Simulation summary

Cu7Ge (#225) by DFT (r2SCAN) → formation energy 0.0 eV/atom
CaGa2SnN4 (I-42m), (102) surface by DFT (r2SCAN) → surface energy 1.4 J/m2
HfNi2O4 (#227) by r2SCAN+U → shear modulus 59 GPa, Young's modulus 159 GPa
Zr2ReIn (P4/mmm) by DFT (PBEsol) → volume 20 Å³/atom
Sn3AgZr5 (#193), (0001) slab by DFT (r2SCAN) → surface energy 1.5 J/m2
Rh6FeB3 (#36), (010) slab by DFT (r2SCAN) → work function 4.6 eV
ilmenite BiNaO3 by DFT (r2SCAN) → bulk modulus 68 GPa
NbCuO3 (#12) by DFT (r2SCAN) → formation energy -2.1 eV/atom
CaZn2N2 (P-3m1) by DFT (r2SCAN) → Debye mean of the sound speeds 4.52 km/s, highest sound speed in any direction 7.25 km/s, lowest sound speed in any direction 3.81 km/s, acoustic impedance of a polycrystal 37.1 MRayl, least lattice thermal conductivity at 300 K by Cahill's model 1.27 W/(m K)
rock-salt BaPo by hybrid DFT (HSE06) → calculated least direct gap 2.59 eV
V5SiC2 (Cmcm) by DFT (r2SCAN) → magnetic moment 0.0 μB/atom
Nb3AlC (Cmcm) by DFT (r2SCAN) → bulk modulus 198 GPa